DFT results

When a neutral vacant Te site (VTe) in Tl$_3$GeTe$_3$ in P$\bar{1}$, no. 2 is calculated with r²SCAN+rVV10, the change of the net moment by a vacancy is 0.00 μB.

We ran r²SCAN on a neutral vacant Ag site (VAg) in Ag$_2$GeTe$_2$S in Cmc2$_1$, no. 36 and found that its change of the net moment by a vacancy is 0.00 μB.

We ran r²SCAN+U on a neutral Si vacancy in LiVSiO4 in Cmcm and found that its change of the net moment by a vacancy is 2 μB.

We ran r²SCAN+rVV10 on a neutral vacant Mg site (VMg) in Mg$_5$Te$_4$S in I$\bar{4}$m2, no. 119 and found that its change of the net moment by a vacancy is 0.00 μB.

When a neutral vacant N site (VN) in Ti$_2$CrLiN$_4$ in Imma, no. 74 is calculated with GGA-PBEsol, the change of the net moment by a vacancy is 0.05 μB.

We ran r²SCAN on a neutral vacant O site (VO) in PaSbO$_5$ in C2/c, no. 15 and found that its change of the net moment by a vacancy is 0.00 μB.

When a neutral vacant Ca site (VCa) in Rh$_7$Ca$_4$Sb$_6$ in Im$\bar{3}$m, no. 229 is calculated with r²SCAN, the change of the net moment by a vacancy is 0.00 μB.

When a neutral vacant Fe site (VFe) in C14 Fe$_2$Zr is calculated with r²SCAN, the change of the net moment by a vacancy is -2.56 μB.